| Formula | Symmetry | Functional | Remark | Magnetization M [μ_B/atom] |
|---|---|---|---|---|
| LaTeF | No. 129 | r2SCAN meta-GGA | - | 0.00 |
| GdFeBr | P-3m1 | r2SCAN+rVV10 | the magnetic order is undecided | 1.97 |
| ZnGa₂Sn₂S₈ | No. 81 | r2SCAN+rVV10 | - | 0.00 |
| Pd₃P₂S₈ | No. 164 | r2SCAN+rVV10 | - | 0.00 |
| Nb₂O₃Br₄ | No. 5 | r2SCAN+rVV10 | - | 0.00 |
| CaPtBe | No. 194 | r2SCAN meta-GGA | - | 0.00 |
| Yb₃Si₅ | No. 189 | r2SCAN+rVV10 | - | 0.00 |
| TlScF4 | C2/c | r2SCAN+rVV10 | - | 0.00 |